{"compound": "ordered Sr0.5Ca0.5O", "space_group": "P4/mmm", "system": "N at the O position (N(O)) (next to 2 Ca and 4 Sr), substituted fraction x = 1/16", "method": "hybrid DFT (HSE06)", "total magnetic moment per cell [μB]": 1, "largest local spin magnetic moment μ_spin [μB]": 0.850}
{"compound": "Sc3NbO", "space_group": "Pm-3m", "system": "neutral Nb antisite on the Sc site (Nb(Sc)), cell size N_atoms = 40", "method": "r2SCAN-L", "DOS within ~0.4 eV of EF [states/eV per atom]": 1.026}
{"compound": "U2N2Te", "space_group": "I4/mmm", "system": "(101) surface, 3.7 Å film", "method": "PBEsol+SOC", "specific surface energy [J/m2]": 1.21}
{"compound": "Hg2Zn4S5Se", "space_group": "P3m1", "system": "neutral vacancy on the Zn sublattice (V(Zn)) (site 2 of 4), pure-element reservoirs, 36-atom supercell", "method": "r2SCAN+D3(BJ)-ATM", "energy of formation [eV]": 3.57}
{"compound": "WNi3Zn2", "space_group": "P4/mmm", "system": "(110) slab, film thickness 11.3 Å", "method": "DFT (PBEsol)", "DOS within ~0.2 eV of EF [states/eV per atom]": 0.588}
{"compound": "InGa6P3Sb4", "space_group": "Cm", "system": "neutral In interstitial, 42-atom cell", "method": "DFT (PBEsol)", "calculated energy gap between occupied and unoccupied states [eV]": 0.000}
{"compound": "titanium(II) chloride", "space_group": "R3m", "method": "r2SCAN+rVV10", "calculated minimum direct band gap [eV]": 1.113}
{"compound": "ScMnFe4", "space_group": "F-43m", "system": "neutral vacancy on the Mn sublattice (V(Mn)), pure-element reservoirs, 24-atom supercell", "method": "DFT (r2SCAN)", "energy of formation [eV]": 2.26}